Simulation summary

crystal  space group  theory  result
BaCuBSe3  C2/m  r2SCAN + spin-orbit coupling  valence spin splitting 0.00 meV; valence spin splitting coefficient α 0.00 eV Å; conduction spin splitting 0.00 meV; conduction spin splitting coefficient α 0.00 eV Å
Zr2TaGe2  P4/mbm  r2SCAN  permittivity at 633 nm (ε1) 4.2; permittivity at 633 nm (ε2) 16
BiMg2Pd4Sn  R-3m, no. 166  r2SCAN  wavelength (dip in reflectance) 530 nm; reflectance (dip in reflectance) 43 %
Bi2GaHf3Zr3  P-62m, no. 189  r2SCAN  mean Bader charge (Hf) 0.78 e; mean Bader charge (Zr) 0.97 e; mean Bader charge (Ga) -1.81 e; mean Bader charge (Bi) -1.72 e
HKO7Se2V  P21/m, no. 11  r2SCAN+U  electron density of states mass 8.0 m_e; effective density of conduction states at 300 K 5.6e+20 per cm³; distance to the next conduction band of its spin 0.02 eV; hole mass 31 m_e; hole density of states mass 14 m_e; effective density of valence states at 300 K 1.4e+21 per cm³
Al2SnTi5  I4/mcm, no. 140  r2SCAN  magnetisation 0.18 T; spin polarisation at Fermi level -1 %
NbTaVW  F-43m, no. 216  r2SCAN  interband ε2 (0.5 eV) 77; interband ε2 (0.75 eV) 50; interband ε2 (1 eV) 64; interband ε2 (1.25 eV) 37; interband ε2 (1.5 eV) 23; interband ε2 (2 eV) 21
GaH5Ra  P21, no. 4  r2SCAN shifted to the HSE06 gap  refractive index at long wavelengths 1.88; electronic permittivity 3.52; refractive index at 589 nm 1.93; birefringence at long wavelengths 0.009; birefringence at 589 nm 0.010; Abbe number 25
Ru2UZn  P4/mmm, no. 123  r2SCAN  interband ε2 (0.5 eV) 48; interband ε2 (0.75 eV) 40; interband ε2 (1 eV) 51; interband ε2 (1.25 eV) 41; interband ε2 (1.5 eV) 35; interband ε2 (2 eV) 33
AuIn2LiTe4  I-42m, no. 121  r2SCAN+rVV10  mean Bader basin volume (Li) 3.9 Å³; mean Bader basin volume (Au) 29.8 Å³; mean Bader basin volume (In) 24.7 Å³; mean Bader basin volume (Te) 44.1 Å³
Br8MnSn2Sr  P2/m, no. 10  r2SCAN+U+rVV10  largest spin moment within a sphere 4.56 μB
AlBa5O11Rh2  Pnma, no. 62  r2SCAN  magnetisation 0.12 T
Nb2O7PbRb2  Imm2, no. 44  r2SCAN shifted to the HSE06 gap  refractive index at long wavelengths 2.09; electronic permittivity 4.37; refractive index at 589 nm 2.15; birefringence at long wavelengths 0.055; birefringence at 589 nm 0.060; Abbe number 26
Cl6Cs2InTl  Fm-3m, no. 225  r2SCAN+rVV10  field gradient Vzz (Cs) 0.00 ×10²¹ V/m²; field gradient Vzz (Tl) 0.00 ×10²¹ V/m²; field gradient Vzz (In) 0.00 ×10²¹ V/m²; field gradient Vzz (Cl) 11.5 ×10²¹ V/m²; field gradient's asymmetry (Cl) 0.00; quadrupole coupling size (Cl) 22.7 MHz
Hf3Sn  Pm-3m, no. 221  r2SCAN  absorption of a small sphere in water (400 to 700 nm) 16 μm²/μm³; absorption of a small sphere in water (700 to 1350 nm) 4.4 μm²/μm³
olivine-type Ca2GeS4  -  HSE06  calculated band gap 3.71 eV